Simulation summary

Formula & System & Functional & Smallest Ga bond length, most stable domain-wall configuration [Å] & net atomic charge of Ga from Bader analysis, most stable site at the DW [e] & Distance from Ga to its nearest bonded neighbor in the preferred domain [Å] & net atomic charge of Ga from Bader analysis, preferred domain [e] \\
\hline
Ga in place of Zn at the 180° domain wall on (10-10) in wurtzite ZnO & the zigzag inversion boundary IDB*, charge +1, one defect per 101 Å² of wall & r2SCAN+rVV10 & 1.85 & 1.91 & 1.86 & 1.91 \\